r²SCAN gives InGaZnO4 (space group R3m) with 4% Sb substitution on the Zn sublattice (4.9×10²⁰ cm⁻³) (crystal with Ga and Zn in separate layers, periodic array of neutral dopants, at the undoped r2SCAN lattice, site symmetry m, no spin-orbit coupling) (remark: the same calculation in HSE06 missed its lab check) an optical effective mass along the c axis (undoped host, rigid bands, same electron concentration) of 0.355 m_0 and an optical effective mass normal to c of the undoped host at the same electron density in the rigid-band approximation of 0.354 m_0. LAK on r2SCAN+rVV10 geometries gives hexagonal 2H-WSe2 (P63/mmc) with Se sites 2.08% occupied by Br (6.7×10²⁰ dopants/cm³) (bulk layered crystal, periodic array of neutral dopants, at the undoped r2SCAN+rVV10 lattice, no spin-orbit coupling) (remark: the same calculation in HSE06 missed its lab check) an optical effective mass along the c axis (undoped host, rigid bands, same electron concentration) of 0.529 m_0 and an optical effective mass normal to c of the undoped host at the same electron density in the rigid-band approximation of 0.589 m_0. HSE06 on r2SCAN geometries gives InN (space group P63mc) doped with 2.0×10²¹ cm⁻³ Ge (6.25% of the In sublattice) (periodic array of neutral dopants, at the undoped r2SCAN lattice, no spin-orbit coupling) (remark: this method missed its lab check) an optical effective mass along the c axis (undoped host, rigid bands, same electron concentration) of 0.496 m_0 and an optical effective mass normal to c of the undoped host at the same electron density in the rigid-band approximation of 0.536 m_0. r²SCAN predicts that α-Ga2O3 (R-3c) doped with Cl on 4.17% of the O sites (2.6×10²¹ cm⁻³) (periodic array of neutral dopants, at the undoped r2SCAN lattice, no spin-orbit coupling) (remark: the same calculation in HSE06 missed its lab check) has an optical effective mass along the c axis (undoped host, rigid bands, same electron concentration) of 0.563 m_0 and an optical effective mass normal to c of the undoped host at the same electron density in the rigid-band approximation of 0.526 m_0.